We ran ωB97X-D3(BJ) on the gas-phase ligand-exchange reaction RhH(CO)₄ + Zn(C₂H₅)₂ → Rh(C₂H₅)(CO)₄ + ZnH(C₂H₅) and found that its internuclear separation of the reacting Rh–H bond in the first reactant is 1.58 angstrom, its Mayer bond order (MBO) of the reactive Rh–H bond in the first reactant is 0.78, its q_Hirshfeld(Rh) in the first reactant is 0.16 e, its R_Zn–C (reacting bond in reactant 2) is 1.96 angstrom, its second-reactant Mayer bond order for the Zn–C bond that undergoes reaction is 0.97 and its Hirshfeld atomic charge q(Zn) in the second reactant is 0.48 e.